Calculated properties

Q: What does hybrid DFT (HSE06) give for near-interface Al_Ga in the pseudomorphic Al0.25Ga0.75N/GaN(0001) heterostructure (d = 6.2 Å from interface 1 into GaN, (0001) Ga-face of GaN abutting Al0.25Ga0.75N, NN: 4 N) (remark: one site in one model; shallow levels aren't counted)?
A: The stable charge state q for EF anywhere in the GaN band gap is 0.00 e.

Q: What does DFT (r2SCAN) give for a NH2-treated Si dangling bond (N3 back-bonded) near the Si3N4/GaN interface on the polar faces (depth 5.1 Å in a-Si3N4 from interface 2 with the N face (000-1) of GaN) (remark: one site in one model; shallow levels aren't counted; a lower structure may be missing)?
A: The stable charge state q for EF anywhere in the GaN band gap is 0.00 e.

Task: estimate the hybrid DFT (HSE06) result for an N dangling bond (backed by three Ga) with O in place of the N near the interface of HfO2 on GaN(0001) (1.2 Å into the GaN from interface 2, the N face, (000-1), of GaN against HfO2) (remark: one site in one model; shallow levels aren't counted).
Answer: stable charge state q for EF anywhere in the GaN band gap 0.00 e